Calculated properties

We ran transition-state theory on rev-vdW-DF2//r2SCAN+rVV10 on the reaction WF5* + H2 → WHF4* + HF on amorphous HfO2 at 6.7 OH per nm² with surface O-WF5* formed via O-H* + WF6 → O-WF5* + HF (A = 1.19 nm², P = 10 Pa) (remark: not checked against measurements; one patch of a glass that a learned potential made; the precursor's own reaction is doubtful) and found that its log10 of the net rate per site in s⁻¹, ignoring competing reactions (150 °C) is -16.9, its log10 of the net rate per site in s⁻¹, ignoring competing reactions (250 °C) is -13.3, its log10 of the net rate per site in s⁻¹, ignoring competing reactions (350 °C) is -10.8 and its log10 of the net rate per site in s⁻¹, ignoring competing reactions (450 °C) is -9.0.
We ran transition-state theory on rev-vdW-DF2//r2SCAN+rVV10 on the reaction [C6H6N]* + RuCpEt(CO)2 → [C6H6N]Ru(C5H5)Et(CO)* + CO (RuCpEt(CO)2 = dicarbonyl(cyclopentadienyl)(ethyl)ruthenium) at a full inhibitor layer of aniline (bound by aniline → C6H6N* + ½ H2; 4.5 per nm²), less one molecule per cell, on TiN (100), bare (A = 1.78 nm², P = 10 Pa) (remark: not checked against measurements; from a constrained structure, not a true saddle; the final products' energy is unknown; with estimated vibrations) and found that its log10 of the net rate per site in s⁻¹, ignoring competing reactions (150 °C) is -34.4, its log10 of the net rate per site in s⁻¹, ignoring competing reactions (250 °C) is -28.2 and its log10 of the net rate per site in s⁻¹, ignoring competing reactions (350 °C) is -24.0.
We ran transition-state theory on optB88-vdW//r2SCAN+rVV10 on the reaction Hf(NMe2)4 → C8H23HfN4* + H* (by C-H scission; Hf(NMe2)4 = tetrakis(dimethylamido)hafnium) at a full inhibitor layer of aniline (bound by aniline → C6H6N* + H*; 4.5 per nm²) on bare C54-TiSi2(001) (1.57 nm² cell, gas at 10 Pa) (remark: not checked against measurements; a higher saddle may lie on the way; assumes that the H is carried off; the inhibitors move aside, over an unknown barrier; the slab has a lower form; with estimated vibrations) and found that its log10 of the net rate per site in s⁻¹, ignoring competing reactions (150 °C) is -30.6, its log10 of the net rate per site in s⁻¹, ignoring competing reactions (250 °C) is -26.1 and its log10 of the net rate per site in s⁻¹, ignoring competing reactions (350 °C) is -23.1.
We ran transition-state theory on HSE06-D3(BJ)//r2SCAN+rVV10 on the reaction Hf(OtBu)4 → Hf(OtBu)3* + OtBu* (opening one of the surface's Si-N bonds; Hf(OtBu)4 = tetrakis(tert-butoxo)hafnium) on amorphous Si3N4 surface with 4.3 F atoms and 4.3 NH groups per nm² (A = 1.16 nm², P = 10 Pa) (remark: r2SCAN+rVV10 missed its lab check on sticking probabilities; a higher saddle may lie on the way; crowded by its periodic images; its edge-sharing tetrahedra may be unusually reactive; one patch of a glass that a learned potential made; the product can fall back, so it assumes a further step that takes 1 s; the slab has a lower form; with estimated vibrations) and found that its log10 of the net rate per site in s⁻¹, ignoring competing reactions (150 °C) is -5.9, its log10 of the net rate per site in s⁻¹, ignoring competing reactions (250 °C) is -8.4, its log10 of the net rate per site in s⁻¹, ignoring competing reactions (350 °C) is -10.0 and its log10 of the net rate per site in s⁻¹, ignoring competing reactions (450 °C) is -11.2.
We ran transition-state theory on rev-vdW-DF2//r2SCAN+rVV10 on the reaction Si-H* + Hf(MeCp)2Me(OMe) → Si-Hf(MeCp)2(OMe)* + CH4 (Hf(MeCp)2Me(OMe) = methoxo(methyl)bis(methylcyclopentadienyl)hafnium) on Si(100)-(2×1), with one NH2 and one H on each dimer, and every NH2 on the same side of the row (1.18 nm² cell, gas at 10 Pa) (remark: this method missed its lab check on sticking probabilities; crowded by its periodic images; with estimated vibrations) and found that its log10 of the net rate per site in s⁻¹, ignoring competing reactions (150 °C) is -12.9, its log10 of the net rate per site in s⁻¹, ignoring competing reactions (250 °C) is -11.3, its log10 of the net rate per site in s⁻¹, ignoring competing reactions (350 °C) is -10.1 and its log10 of the net rate per site in s⁻¹, ignoring competing reactions (450 °C) is -9.3.
We ran transition-state theory on HSE06-D3(BJ)//r2SCAN+rVV10 on the reaction O-H* + Ta(NtBu)(NMe2)3 → O-Ta(NHtBu)(NMe2)3* (Ta(NtBu)(NMe2)3 = (tert-butylimido)tris(dimethylamido)tantalum) at a full inhibitor layer of (dimethylamino)trimethylsilane (bound by SiMe3(NMe2) + H* → SiC3H9* + C2H7N; 2.8 per nm²), less one molecule per cell, on amorphous SiO2 surface with an OH density of 4.1 nm⁻² (A = 1.45 nm², P = 10 Pa) (remark: not checked against measurements; one patch of a glass that a learned potential made; the product can fall back, so it assumes a further step that takes 1 s; the slab has a lower form; with estimated vibrations) and found that its log10 of the net rate per site in s⁻¹, ignoring competing reactions (150 °C) is -4.9, its log10 of the net rate per site in s⁻¹, ignoring competing reactions (250 °C) is -7.3 and its log10 of the net rate per site in s⁻¹, ignoring competing reactions (350 °C) is -8.9.
We ran transition-state theory on r2SCAN+rVV10 on the reaction MoOCl3* + H2 → MoHOCl2* + HCl on disordered RuO2 layer on Ru(0001), with 3.8 OH per nm² (a model of ruthenium's native oxide), carrying the product of O-H* + MoOCl4 → O-MoOCl3* + HCl (1.57 nm² cell, gas at 10 Pa) (remark: not checked against measurements; one patch of a glass that a learned potential made) and found that its log10 of the net rate per site in s⁻¹, ignoring competing reactions (150 °C) is -8.6, its log10 of the net rate per site in s⁻¹, ignoring competing reactions (250 °C) is -6.6, its log10 of the net rate per site in s⁻¹, ignoring competing reactions (350 °C) is -5.2 and its log10 of the net rate per site in s⁻¹, ignoring competing reactions (450 °C) is -4.1.
When the reaction [C8H11O2Si]* + Mo(CO)6 → [C8H11O2Si]Mo(CO)5* + CO at a full inhibitor layer of trimethoxy(phenyl)silane (bound by SiPh(OMe)3 + H* → SiC8H11O2* + CH4O; 1.8 per nm²) on amorphous Al2O3 surface with an OH density of 7.2 nm⁻² (A = 1.11 nm², P = 10 Pa) is calculated with transition-state theory on HSE06-D3(BJ)//r2SCAN+rVV10 (remark: not checked against measurements; one patch of a glass that a learned potential made; the slab has a lower form; with estimated vibrations), the log10 of the net rate per site in s⁻¹, ignoring competing reactions (150 °C) is -9.7, the log10 of the net rate per site in s⁻¹, ignoring competing reactions (250 °C) is -7.8 and the log10 of the net rate per site in s⁻¹, ignoring competing reactions (350 °C) is -6.5.
When the reaction [C6H5N]H* + SiH3(NSi2H6) → [C6H5N]SiH3* + disilazane at a full inhibitor layer of aniline (bound by aniline → C6H6N* + ½ H2; 2.7 per nm²) on bare W(110) (1.48 nm² cell, gas at 10 Pa) is calculated with transition-state theory on r2SCAN+rVV10 (remark: not checked against measurements; from a constrained structure, not a true saddle; other bonds change too; with estimated vibrations), the log10 of the net rate per site in s⁻¹, ignoring competing reactions (150 °C) is -0.1, the log10 of the net rate per site in s⁻¹, ignoring competing reactions (250 °C) is -0.9 and the log10 of the net rate per site in s⁻¹, ignoring competing reactions (350 °C) is -1.5.
We ran transition-state theory on rev-vdW-DF2//r2SCAN+rVV10 on the reaction [C4H9O3P]H* + MoO2Cl2 → [C4H9O3P]MoOCl2(OH)* at a full inhibitor layer of butylphosphonic acid (bound by BuPO3H2 → PC4H10O3* + H*; 2.8 per nm²) on native cobalt oxide, modelled as wurtzite CoO(0001) with 5.7 bridging OH/nm² (A = 1.40 nm², P = 10 Pa) (remark: not checked against measurements; a chelated product may be lower; its electronic state is in doubt; the product can fall back, so it assumes a further step that takes 1 s; this method nearly closes the oxide's gap; with estimated vibrations) and found that its log10 of the net rate per site in s⁻¹, ignoring competing reactions (250 °C) is -5.2, its log10 of the net rate per site in s⁻¹, ignoring competing reactions (400 °C) is -6.9 and its log10 of the net rate per site in s⁻¹, ignoring competing reactions (550 °C) is -7.9.
We ran transition-state theory on optB88-vdW//r2SCAN+rVV10 on the reaction MoCl5 → MoCl4* + Cl* at a full inhibitor layer of butanethiol (bound by BuSH → C4H9S* + ½ H2; 7.0 per nm²) on bare Rh(111) slab (A = 0.99 nm², P = 10 Pa) (remark: not checked against measurements; a structure isn't fully relaxed; a surface atom is drawn up, over an unknown barrier; from a constrained structure, not a true saddle; its electronic state is in doubt; r2SCAN+rVV10's magnetism here may be an artefact; the adsorbed precursor is ionized, so this holds only at about one per cell; the final products' energy is unknown; with estimated vibrations) and found that its log10 of the net rate per site in s⁻¹, ignoring competing reactions (250 °C) is -37.3, its log10 of the net rate per site in s⁻¹, ignoring competing reactions (400 °C) is -29.3 and its log10 of the net rate per site in s⁻¹, ignoring competing reactions (550 °C) is -24.2.
We ran transition-state theory on r2SCAN+rVV10 on the reaction MoCl5 → MoCl4* + Cl* at a full inhibitor layer of benzoic acid (bound by PhCOOH → C7H5O2* + ½ H2; 2.0 per nm²) on bare Mo(110) (1.54 nm² cell, gas at 10 Pa) (remark: not checked against measurements; the product can fall back, so it assumes a further step that takes 1 s; with estimated vibrations) and found that its log10 of the net rate per site in s⁻¹, ignoring competing reactions (250 °C) is -5.2, its log10 of the net rate per site in s⁻¹, ignoring competing reactions (400 °C) is -4.0 and its log10 of the net rate per site in s⁻¹, ignoring competing reactions (550 °C) is -3.5.
When the reaction [C6H6N]* + Al(iBu)3 → iBu* + [C6H6N]Al(iBu)2* (Al(iBu)3 = triisobutylaluminium) at a full inhibitor layer of aniline (bound by aniline → C6H6N* + ½ H2; 1.9 per nm²) on bare Ru(0001) slab (A = 1.57 nm², P = 10 Pa) is calculated with transition-state theory on rev-vdW-DF2//r2SCAN+rVV10 (remark: not checked against measurements; a higher saddle may lie on the way; an unconfirmed saddle; the product can fall back, so it assumes a further step that takes 1 s; with estimated vibrations), the log10 of the net rate per site in s⁻¹, ignoring competing reactions (150 °C) is -6.9, the log10 of the net rate per site in s⁻¹, ignoring competing reactions (250 °C) is -5.6 and the log10 of the net rate per site in s⁻¹, ignoring competing reactions (350 °C) is -5.5.
When the reaction MoCl5 → MoCl4* + Cl* at a full inhibitor layer of bis(dimethylamino)dimethylsilane (bound by SiMe2(NMe2)2 + H* → SiC4H12N* + C2H7N; 2.0 per nm²), less one molecule per cell, on a-MoO3 with 4.1 OH/nm² (Mo native oxide model) (A = 1.46 nm², P = 10 Pa) is calculated with transition-state theory on HSE06-D3(BJ)//r2SCAN+rVV10 (remark: not checked against measurements; a surface atom is drawn up, over an unknown barrier; its electronic state is in doubt; one patch of a glass that a learned potential made; the product can fall back, so it assumes a further step that takes 1 s; the reference layer relaxed to a lower form; the top may be a constrained point on the way into the layer; with estimated vibrations), the log10 of the net rate per site in s⁻¹, ignoring competing reactions (250 °C) is -5.3, the log10 of the net rate per site in s⁻¹, ignoring competing reactions (400 °C) is -6.9 and the log10 of the net rate per site in s⁻¹, ignoring competing reactions (550 °C) is -8.1.
We ran transition-state theory on rev-vdW-DF2//r2SCAN+rVV10 on the reaction O-[C3H9Si]* + MoO2Cl2 → O-MoO2Cl* + [C3H9Si]Cl at a full inhibitor layer of (dimethylamino)trimethylsilane (bound by SiMe3(NMe2) + H* → SiC3H9* + C2H7N; 3.0 per nm²) on hydroxylated m-ZrO2(-111) with 4.5 bridging OH/nm² (A = 1.33 nm², P = 10 Pa) (remark: not checked against measurements; from a constrained structure, not a true saddle; the top may be a constrained point on the way into the layer; with estimated vibrations) and found that its log10 of the net rate per site in s⁻¹, ignoring competing reactions (250 °C) is -11.2, its log10 of the net rate per site in s⁻¹, ignoring competing reactions (400 °C) is -9.1 and its log10 of the net rate per site in s⁻¹, ignoring competing reactions (550 °C) is -7.8.
We ran transition-state theory on r2SCAN+rVV10 on the reaction [C6H6N]* + AlCl3 → Cl* + [C6H6N]AlCl2 at a full inhibitor layer of aniline (bound by aniline → C6H6N* + ½ H2; 5.4 per nm²), less one molecule per cell, on bare Cu(111) slab (A = 1.48 nm², P = 10 Pa) (remark: not checked against measurements; a lower path may exist; with estimated vibrations) and found that its log10 of the net rate per site in s⁻¹, ignoring competing reactions (150 °C) is -1.0, its log10 of the net rate per site in s⁻¹, ignoring competing reactions (250 °C) is -0.7 and its log10 of the net rate per site in s⁻¹, ignoring competing reactions (350 °C) is -0.5.
We ran transition-state theory on r2SCAN+rVV10 on the reaction Ru(EtCp)2 → C14H17Ru* + H* (by C-H scission, with the H going to the surface's N; Ru(EtCp)2 = bis(ethylcyclopentadienyl)ruthenium) on bare W2N(001) (tetragonal, β-Mo2N-type) (A = 1.46 nm², P = 10 Pa) (remark: this method missed its lab check on sticking probabilities; crowded by its periodic images; the adsorbed molecule has a nearly broken bond; the product can fall back, so it assumes a further step that takes 1 s; the slab has a lower form; with estimated vibrations) and found that its log10 of the net rate per site in s⁻¹, ignoring competing reactions (150 °C) is -12.3, its log10 of the net rate per site in s⁻¹, ignoring competing reactions (250 °C) is -9.8, its log10 of the net rate per site in s⁻¹, ignoring competing reactions (350 °C) is -8.2 and its log10 of the net rate per site in s⁻¹, ignoring competing reactions (450 °C) is -7.0.
We ran transition-state theory on optB88-vdW//r2SCAN+rVV10 on the reaction [C6H5N]H* + Ru(EtCp)2 → [C6H5N]Ru(EtCp)* + EtCpH (Ru(EtCp)2 = bis(ethylcyclopentadienyl)ruthenium) at a full inhibitor layer of aniline (bound by aniline + OH* → C6H6N* + H2O; 4.3 per nm²), less one molecule per cell, on amorphous InGaZnO4 surface with an OH density of 6.9 nm⁻² (A = 1.16 nm², P = 10 Pa) (remark: not checked against measurements; a higher saddle may lie on the way; crowded by its periodic images; one patch of a glass that a learned potential made; the slab has a lower form; with estimated vibrations) and found that its log10 of the net rate per site in s⁻¹, ignoring competing reactions (150 °C) is -36.1, its log10 of the net rate per site in s⁻¹, ignoring competing reactions (250 °C) is -29.5 and its log10 of the net rate per site in s⁻¹, ignoring competing reactions (350 °C) is -25.0.
When the reaction MoCl5 → MoCl4* + Cl* at a full inhibitor layer of trimethoxy(propyl)silane (bound by Si(nPr)(OMe)3 + H* → SiC5H13O2* + CH4O; 1.6 per nm²), less one molecule per cell, on amorphous Ta2O5 surface with an OH density of 4.7 nm⁻² (A = 1.27 nm², P = 10 Pa) is calculated with transition-state theory on rev-vdW-DF2//r2SCAN+rVV10 (remark: not checked against measurements; from a constrained structure, not a true saddle; in the adsorbed product the ligand only bridges to the surface; no saddle was found; one patch of a glass that a learned potential made; the product can fall back, so it assumes a further step that takes 1 s; the slab has a lower form; with estimated vibrations), the log10 of the net rate per site in s⁻¹, ignoring competing reactions (250 °C) is -2.8, the log10 of the net rate per site in s⁻¹, ignoring competing reactions (400 °C) is -5.2 and the log10 of the net rate per site in s⁻¹, ignoring competing reactions (550 °C) is -6.7.
We ran transition-state theory on rev-vdW-DF2//r2SCAN+rVV10 on the reaction Si-H* + MoF6 → Si-F* + MoHF5 on 4H-SiC(0001) surface with each outermost Si atom capped by a single H (A = 0.98 nm², P = 10 Pa) (remark: this method missed its lab check on sticking probabilities; an electron probably moves on adsorption; on the hexagonally stacked one of this polytype's two terraces) and found that its log10 of the net rate per site in s⁻¹, ignoring competing reactions (150 °C) is -14.6, its log10 of the net rate per site in s⁻¹, ignoring competing reactions (250 °C) is -11.8, its log10 of the net rate per site in s⁻¹, ignoring competing reactions (350 °C) is -9.9 and its log10 of the net rate per site in s⁻¹, ignoring competing reactions (450 °C) is -8.5.
When the reaction HfCpCl3 → C5H4Cl3Hf* + H* (by C-H scission, with the H going to the surface's N; HfCpCl3 = trichloro(cyclopentadienyl)hafnium) on clean c-TaN(100), distorted (A = 1.54 nm², P = 10 Pa) is calculated with transition-state theory on rev-vdW-DF2//r2SCAN+rVV10 (remark: this method missed its lab check on sticking probabilities; a structure isn't fully relaxed; its electronic state is in doubt; the ideal slab's distortion is peculiar to this cell; the product can fall back, so it assumes a further step that takes 1 s; with estimated vibrations), the log10 of the net rate per site in s⁻¹, ignoring competing reactions (150 °C) is -6.0, the log10 of the net rate per site in s⁻¹, ignoring competing reactions (250 °C) is -4.8, the log10 of the net rate per site in s⁻¹, ignoring competing reactions (350 °C) is -3.9 and the log10 of the net rate per site in s⁻¹, ignoring competing reactions (450 °C) is -3.2.